First-principles data

Tl₂SnSe₅ (space group I4/mcm) was studied in HSE06, where its theoretical E_g^dir equals 1.04 eV.

Within HSE06, InAsS₄ (space group I-4) is found to have a theoretical E_g^dir of 3.36 eV.

BaP₃ (space group C2/m) was studied in HSE06, where its theoretical E_g^dir equals 1.29 eV.

RaGeF₄ (space group Aem2) was studied in HSE06, where its theoretical E_g^dir equals 5.61 eV.

Within r²SCANh, PbCu₂O₄ (space group I4₁/a) is found to have a theoretical E_g^dir of 0.58 eV and a calculated density of 8.79 g/cc.

Within HSE06, RbSbBr₆ (space group R-3) is found to have a theoretical E_g^dir of 2.00 eV.

Within HSE06, TlCo₃TeO₈ (space group R-3m) is found to have a theoretical E_g^dir of 3.39 eV.

Within PBE, ScMoF₆ (space group P4/mbm) is found to have a theoretical E_g^dir of 1.81 eV.

ZrSeS (space group P3m1) was studied in HSE06, where its theoretical E_g^dir equals 2.05 eV.

Ba₃InO₄F (space group P-43m) was studied in HSE06, where its theoretical E_g^dir equals 4.21 eV.

Ag₂Au₄S₃ (space group Pnn2) was studied in HSE06, where its theoretical E_g^dir equals 1.72 eV.

Within HSE06, Tm₂O₂Se (space group P6₃/mmc) (remark: 4f levels left out) is found to have a theoretical E_g^dir of 3.00 eV.